Calculated properties

## Bi2Gd16O27 [C2/m]
r²SCAN results
volume: 14.6 Å³/atom

## CrGaCs3N4 [Pnna]
r²SCAN results
volume: 21.5 Å³/atom

## Cu4Pt10Ta [I4/m]
r²SCAN results
volume: 14.5 Å³/atom

## NaGdAg8Cd2Sn4Se8S8 [C2]
r2SCAN+rVV10 results
volume: 25.4 Å³/atom